DFT results

Task: estimate the HSE06@PBE result for CaCdF4 [R-3m] (on the lattice of PbCdF4).
Answer: calculated band-gap energy 5.7 eV

Task: estimate the DFT-PBE result for SrCaGa2H2F8 [I4/mmm] (+2% biaxial strain in the (100) plane, other dimensions held).
Answer: calculated band-gap energy 4.4 eV

Task: estimate the DFT-PBEsol result for AuGaSeTe [R3m].
Answer: calculated band-gap energy 0.0 eV

Task: estimate the DFT-r2SCAN result for WIr3O8 [Cmmm].
Answer: calculated band-gap energy 0.0 eV